First-principles data

crystal  case  method  remark  BDE at 0 K [eV]
gas-phase dissociation Ti(NCO)(NMe2)3 → Ti(NCO)(NMe2)2 + NMe2  -  PBE0-D3(BJ)//ωB97X-D3(BJ)  not checked against measurements  3.26
gas-phase dissociation YCl2(NHtBu) → YCl2 + NHtBu  -  CCSD(T)//ωB97X-D3(BJ)  not checked against measurements  4.19
gas-phase dissociation PdCl2(tmeda) → PdCl2 + tmeda  tmeda: tetramethylethylenediamine  ωB97M-V//ωB97X-D3(BJ)  not checked against measurements  3.20
gas-phase dissociation ScCl3(NCMe) → ScCl2(NCMe) + Cl  NCMe: acetonitrile  CCSD(T)//ωB97X-D3(BJ)  not checked against measurements  5.16
gas-phase dissociation Hf(OMe)4(NMe3) → Hf(OMe)4 + NMe3  -  PBE0-D3(BJ)//ωB97X-D3(BJ)  not checked against measurements  0.70
Cr–C6H6 bond cleavage in gas-phase Cr(C6H6)  -  PBE0-D3(BJ)//ωB97X-D3(BJ)  not checked against measurements  0.20
the gas-phase dissociation Cr(CO)4(PF3) → Cr(CO)3(PF3) + CO  -  PBE0-D3(BJ)//ωB97X-D3(BJ)  not checked against measurements  1.86
gas-phase dissociation V(SiMe3)Cl3 → VCl3 + SiMe3  -  B2GP-PLYP-D3(BJ)//ωB97X-D3(BJ)  not checked against measurements; spin-contaminated  1.63
gas-phase dissociation Co(iPr-amd)2 → Co(iPr-amd) + iPr-amd  iPr-amd: N,N'-diisopropylacetamidinato  r2SCAN-D4//ωB97X-D3(BJ)  not checked against measurements  4.11
gas-phase dissociation Nb(O)Et3 → NbEt3 + O  -  ωB97M-V//ωB97X-D3(BJ)  not checked against measurements  7.71
the gas-phase dissociation BMe2(CH2Ph) → BMe(CH2Ph) + CH3  -  CCSD(T)//ωB97X-D3(BJ)  not checked against measurements  4.42
gas-phase dissociation Co(acac)(C2H4) → Co(acac) + C2H4  acac: acetylacetonato  PBE0-D3(BJ)//ωB97X-D3(BJ)  not checked against measurements  1.78